First-principles data

[DFT (r2SCAN)] Ti4Si2CN (space group P-3m1, #164): nearest neighbours (Ti–C) = 2.10 Å, nearest neighbours (Ti–N) = 2.10 Å, nearest neighbours (Ti–Si) = 2.66 Å
[DFT (r2SCAN)] Na2CrTi2Se6 (space group P-1): nearest neighbours (Cr–Se) = 2.55 Å, nearest neighbours (Ti–Se) = 2.55 Å, nearest neighbours (Na–Se) = 2.94 Å
[DFT (r2SCAN)] CsAuGa2 (space group Cmcm): nearest neighbours (Au–Ga) = 2.63 Å, nearest neighbours (Cs–Au) = 3.71 Å
[DFT (r2SCAN)] Mg2AuGa8 (space group P4/mmm): nearest neighbours (Au–Ga) = 2.66 Å, nearest neighbours (Ga–Ga) = 2.81 Å, nearest neighbours (Mg–Ga) = 2.88 Å
[DFT (r2SCAN)] MgPdAuGa (space group F-43m): nearest neighbours (Mg–Au) = 2.74 Å, nearest neighbours (Mg–Pd) = 2.74 Å, nearest neighbours (Pd–Ga) = 2.74 Å
[DFT (r2SCAN)] Sc2Rh2Zn15 (space group R-3m, #166): nearest neighbours (Zn–Zn) = 2.48 Å, nearest neighbours (Rh–Zn) = 2.63 Å, nearest neighbours (Sc–Rh) = 2.66 Å
[DFT (r2SCAN)] Ti2NbMo3 (space group Cmmm, #65): nearest neighbours (Nb–Mo) = 2.72 Å, nearest neighbours (Ti–Mo) = 2.75 Å
[r2SCAN+rVV10] BaSnAs2 (space group I-42d, #122): nearest neighbours (Sn–As) = 2.59 Å, nearest neighbours (Ba–As) = 3.29 Å